First-principles data

the reaction Si2Cl6* → SiCl2SiCl3* + Cl* on Si-terminated TiSi(210) (axes b < c < a) by optB88-vdW//rev-vdW-DF2 (remark: not checked against measurements) -> reaction energy (each species adsorbed separately) -1.79 eV
the reaction Co(tmeda)Cl2(g) + H2(g) → Co(s) + tmeda(g) + 2 HCl(g), tmeda: tetramethylethylenediamine by r2SCAN+rVV10//rev-vdW-DF2 (remark: this method missed its lab check, putting depositions too far uphill) -> electronic reaction energy 1.48 eV, reaction free energy with each gas at 1 bar (200 °C) 0.70 eV, reaction free energy with each gas at 1 bar (300 °C) 0.55 eV, reaction free energy with each gas at 1 bar (400 °C) 0.41 eV
nitrogen substituting for oxygen in amorphous indium gallium zinc oxide (In:Ga:Zn = 1:2:1), site: O, original bonds: O–Ga 1.82 Å, O–Ga 1.87 Å, O–In 2.08 Å by DD-PBE0 (remark: a learned potential made the glass; not checked against measurements, and a related check on crystals missed; one site in one model) -> transition level below conduction band (+1/-1) 1.60 eV, transition level above valence band (+1/-1) 2.21 eV
β-silicon nitride, sulfur on the nitrogen site, charge -2, spin 1/2, on the N site with 3 Si at a mean 1.74 Å, about C1 symmetry, nucleus: Si with 4 N at 1.71 to 1.75 Å, 3.04 Å from the atom with the most spin by HSE06 hybrid DFT (remark: this charge is never the stable one) -> net spin on the atom (in its Voronoi cell) 0.018 electrons, net s spin on the atom (in its PAW sphere) 0.007 electrons, net p spin on the atom (in its PAW sphere) 0.008 electrons, net d spin on the atom (in its PAW sphere) 0.002 electrons
individual Cu ad-atom on Cu(111) whose topmost layer has one in four atoms replaced by Bi by transition-state theory on r2SCAN+rVV10 (remark: not checked against measurements; the added element's arrangement is assumed) -> rate per path of hopping in the easiest direction (25 °C) 300000 s⁻¹, rate per path of hopping in the easiest direction (100 °C) 7.2e+06 s⁻¹, rate per path of hopping in the easiest direction (250 °C) 2.7e+08 s⁻¹, rate per path of hopping in the easiest direction (400 °C) 2e+09 s⁻¹
gaseous PH2(SMe), name: (methanethiolato)phosphine by binary-encounter-Bethe (BEB) theory on Hartree-Fock orbitals with an ωB97M-V threshold (remark: not checked against measurements) -> electron-impact ionization rate coefficient (Maxwellian electrons, kT = 2 eV) 4.4e-16 m³/s, electron-impact ionization rate coefficient (Maxwellian electrons, kT = 3 eV) 3.2e-15 m³/s, electron-impact ionization rate coefficient (Maxwellian electrons, kT = 5 eV) 1.8e-14 m³/s, electron-impact ionization rate coefficient (Maxwellian electrons, kT = 10 eV) 8.6e-14 m³/s
amorphous TiO2 surface bearing 4.1 OH groups per nm², reaction O-H* + MoO2Cl2 → O-MoO2Cl* + HCl at a full inhibitor layer of acetylacetone (enol) (bound by Hacac + OH* → C5H7O2* + H2O; 2.0 per nm²), less one molecule per cell,, supercell area 1.46 nm², p_gas = 10 Pa by transition-state theory on r2SCAN+rVV10 (remark: not checked against measurements; from a constrained structure, not a true saddle; one patch of a glass that a learned potential made; with estimated vibrations) -> log10 of the net rate per site in s⁻¹, ignoring competing reactions (250 °C) 3.2, log10 of the net rate per site in s⁻¹, ignoring competing reactions (400 °C) 2.3, log10 of the net rate per site in s⁻¹, ignoring competing reactions (550 °C) 1.8
tin-doped silicon (Fd-3m) with a substitutional dopant concentration of 3.9×10²⁰ cm⁻³ (0.781 at.%), periodic charge-neutral doping, pristine r2SCAN lattice constants, SOC not included by r2SCAN meta-GGA (remark: not checked against measurements) -> dopant scattering potential for electrons (rms matrix element times cell volume, between states 0.58 Å⁻¹ apart and 0.04 eV from the band edge) 10 eV Å³